DFT results

crystal; case; functional; remark; change in zero-point vibrational energy (ZPVE) upon sublimation [kJ mol⁻¹]
solid Al(C5H7O2)3; molecular crystal, space group P21/c, 4 formula units per primitive cell; rev-vdW-DF2; this method missed its lab check on differences between like compounds; -6.6
sublimation Al2(C2H7N2)2(Me)4(s) → Al2(C2H7N2)2(Me)4(g) (C2H7N2 has SMILES CN(C)[NH-]); molecular crystal, space group P-1, 1 formula unit per primitive cell, hypothetical packing copied from the Ga analogue; rev-vdW-DF2; this method missed its lab check on differences between like compounds; -5.5
SbI₃ as a crystalline solid; molecular crystal, space group R-3, 2 formula units per primitive cell; rev-vdW-DF2; "this method missed its lab check on differences between like compounds; the crystal's bond lengths may be wrong, to judge by measurements"; -1.0
solid V(acac)2O; molecular crystal, space group P-1, 2 formula units per primitive cell; rev-vdW-DF2; this method missed its lab check on differences between like compounds; -5.8
sublimation 1/4 Zn4(dmae)4(Me)4(s) → ZnC5H13NO(g); molecular crystal, space group P42/n, 2 formula units per primitive cell; rev-vdW-DF2; this method missed its lab check on differences between like compounds; -2.9
solid Sc(hfac)3; molecular crystal, space group P-3, 6 formula units per primitive cell, hypothetical packing copied from the Mo analogue; rev-vdW-DF2; this method missed its lab check on differences between like compounds; -4.1
solid CH3BCl5NSi (SMILES CN(B(Cl)Cl)[Si](Cl)(Cl)Cl); molecular crystal, space group P21/m, 2 formula units per primitive cell; rev-vdW-DF2; this method missed its lab check on differences between like compounds; -1.9
solid Sn(C5H8NS2)(Me)2Cl (C5H8NS2 has SMILES S=C([S-])N1CCCC1); molecular crystal, space group P-1, 2 formula units per primitive cell; rev-vdW-DF2; this method missed its lab check on differences between like compounds; -3.8
solid-to-gas transition 2 VOF₃ → V₂F₆O₂; layered structure, space group P21/c, 4 formula units per primitive cell; rev-vdW-DF2; "this method missed its lab check on differences between like compounds; the volume may be wrong, to judge by measurements"; -3.4
solid Al(thf)Cl3; molecular crystal, space group P21, hypothetical packing copied from the Ga analogue; rev-vdW-DF2; this method missed its lab check on differences between like compounds; -1.9
solid In(C5H10NOS)(Et)2 (C5H10NOS has SMILES CCN(CC)C(=O)[S-]); molecules joined by long bonds, space group P21/c, 4 formula units per primitive cell; rev-vdW-DF2; this method missed its lab check on differences between like compounds; -4.7
sublimation Ti2(OiPr)4Cl4(s) → Ti2(OiPr)4Cl4(g); molecular crystal, space group P21/c, 2 formula units per primitive cell; rev-vdW-DF2; this method missed its lab check on differences between like compounds; -3.1
sublimation of 1/2 mol of solid Nb₂I₁₀ to give 1 mol of gaseous NbI₅; molecular crystal, space group P-1, 1 formula unit per primitive cell; rev-vdW-DF2; this method missed its lab check on differences between like compounds; -1.2
solid Nb(NtBu)(NMe2)3; molecular crystal, space group R-3, 2 formula units per primitive cell, an ordered model of a disordered crystal; rev-vdW-DF2; this method missed its lab check on differences between like compounds; -3.1
solid Co(C6H10)(C5H5) (C6H10 has SMILES C=C(C)C(=C)C); molecular crystal, space group P21/c, 4 formula units per primitive cell; rev-vdW-DF2; this method missed its lab check on differences between like compounds; -3.5
sublimation Mg2(dmamp)2(acac)2(s) → Mg2(dmamp)2(acac)2(g); molecular crystal, space group P-1, 1 formula unit per primitive cell; rev-vdW-DF2; this method missed its lab check on differences between like compounds; -5.7
solid Al(C3H9As)Cl3 (C3H9As has SMILES C[As](C)C); molecular crystal, space group P21/m, 2 formula units per primitive cell, hypothetical packing copied from the Ga analogue; rev-vdW-DF2; this method missed its lab check on differences between like compounds; -3.5
solid In(py)Br3; molecular crystal, space group Pbca, 8 formula units per primitive cell; rev-vdW-DF2; "this method missed its lab check on differences between like compounds; the crystal's structure is less sure, from a coarse mesh"; -1.7
the sublimation Nb2Cl10(s) → Nb2Cl10(g); molecular crystal, space group C2/m, 3 formula units per primitive cell; rev-vdW-DF2; this method missed its lab check on differences between like compounds; -2.5
SbBr₃ as a crystalline solid; molecular crystal, space group Pnma; rev-vdW-DF2; "this method missed its lab check on differences between like compounds; the crystal's bond lengths may be wrong, to judge by measurements"; -1.3
solid Ga(PMe3)ClH2; molecular crystal, space group P21, 2 formula units per primitive cell; rev-vdW-DF2; this method missed its lab check on differences between like compounds; -3.4
solid In(CH2tBu)2(acac) (CH2tBu has SMILES CC(C)(C)[CH2-]); molecular crystal, space group P-1, 2 formula units per primitive cell; rev-vdW-DF2; this method missed its lab check on differences between like compounds; -4.4
Mn(CO)₅Cl as a crystalline solid; molecular crystal, space group Pnma, 4 formula units per primitive cell; rev-vdW-DF2; this method missed its lab check on differences between like compounds; -3.4
sublimation of crystalline Al₂I₆ as intact molecules; molecular crystal, space group P21/c, 2 formula units per primitive cell; rev-vdW-DF2; this method missed its lab check on differences between like compounds; -1.3